Calculated properties

NiAl, (110) film, about 12 Å thick, with Fe for the outermost Al; vdW-DF; DOS within ~0.2 eV of E_F 0.654 states/eV per atom; spin polarization around the Fermi energy -42.48 %; maximum spin magnetic moment on a single atom 3.056 μB
tetragonal CuO (101) surface (P42/mmc), slab thickness = 7.7 Å; revPBE+D3(BJ); DOS within ~0.2 eV of E_F 0.690 states/eV per atom
MnP-type ZrTe (010) surface, slab thickness = 9.3 Å; DFT-PBEsol; DOS within ~0.2 eV of E_F 0.687 states/eV per atom
hexagonal Ti2SiGe (P-6m2); revPBE (remark: doubtful); DOS within ~0.2 eV of E_F 0.466 states/eV per atom